Calculations on SrMgZn (P4/nmm) with HSE06 (remark: without LO-TO splitting) yield a top optical phonon of 217 cm-1. Calculations on Sn$_{3}$S$_{5}$Se (P31m) with PET-OMAD-S+D3(BJ) (machine-learned potential) yield a bulk modulus of 44 GPa. Calculations on W3Ti (Ama2) (on the lattice of W3Mo) with HISS+SOC yield a calculated band gap of 0.00 eV. With PBEsol, we obtain for AgPdGa (P-6m2) (on the lattice of MgPdGa) a resistivity times mean free path, ρλ (in the basal plane) of 8.585 10⁻¹⁶ Ω m² and a resistivity times mean free path, ρλ (along c) of 11.70 10⁻¹⁶ Ω m². With PET-OMat-S+D3(BJ) (machine-learned potential), we obtain for MgHgZn$_{3}$S$_{5}$ (R3m) a lowest optical phonon at the zone centre (negative if imaginary) of 28.85 cm⁻¹. With r2SCAN+rVV10, we obtain for Zr$_{4}$S$_{5}$Se$_{3}$ (Pm) a calculated smallest direct gap of 0.957 eV. With r²SCAN, we obtain for Sc3AlO (Pm-3m) a density of states within about 0.2 eV of the Fermi level of 0.655 states/eV per atom, a Drude plasma energy (mean over directions) of 3.723 eV and a resistivity times mean free path, ρλ (mean over directions) of 13.35 10⁻¹⁶ Ω m². With HSE06, we obtain for MgMnSn (P4/nmm) a net moment of 1.41 μB/atom.